DFT results

Si vacancy defect near the (001) Si/Al2O3 interface, 8.6 Å into the Si from interface 2, the lower (001) face of Si against Al2O3, at a site bonded to 4 Si by HSE06 (remark: one site in one model; a broken-symmetry spin state; this method missed its lab check) → vertical charge transition level above the Si VBM (charge 0 → -1) 0.93 eV, ionic relaxation energy in charge state -1 after a vertical transition from charge state 0 0.24 eV, vertical charge transition level above the Si VBM (charge -1 → 0) 0.46 eV, ionic relaxation energy in charge state 0 after a vertical transition from charge state -1 0.23 eV, ΔQ (0/-1) 2.5 amu^½ Å
interstitial Si near the interface of HfO2/SiO2 on Si(001), 2.6 Å into the amorphous SiO2 from interface 1, the upper (001) face of Si against SiO2, bonded to 2 O at charge +2, bonded to 1 O + 2 Si at charge -2 by HSE06 (remark: one site in one model; one charge is only metastable; includes a wider rearrangement of the stack; the defect moves or rebonds away from this site; not converged with the cell's size; this method missed its lab check; includes rebonding) → vertical charge transition level above the Si VBM (charge -2 → -1) 0.17 eV, ionic relaxation energy in charge state -1 after a vertical transition from charge state -2 1.12 eV, ΔQ (-1/-2) 19.2 amu^½ Å
vacancy on the Si site near the interface of the Hf0.5Zr0.5O2/SiO2 layers on Si(001), 7.2 Å into the silicon beneath its SiO2-covered top (001) surface (interface 1), position bonded to 4 Si by HSE06 (remark: one site in one model; one charge is only metastable; a nearby site is lower; a lower state of another sort isn't counted; this method missed its lab check) → vertical charge transition level above the Si VBM (charge +2 → +1) 0.03 eV, ionic relaxation energy in charge state +1 after a vertical transition from charge state +2 0.15 eV, vertical charge transition level above the Si VBM (charge +1 → +2) -0.29 eV, ionic relaxation energy in charge state +2 after a vertical transition from charge state +1 0.18 eV, ΔQ (+2/+1) 2.1 amu^½ Å